crystal	space group	functional	bulk modulus B0 [GPa]
FeCuLu2O5	P31m	r2SCAN+U	146
Fe2MnV4	I4/mmm	DFT-r2SCAN	119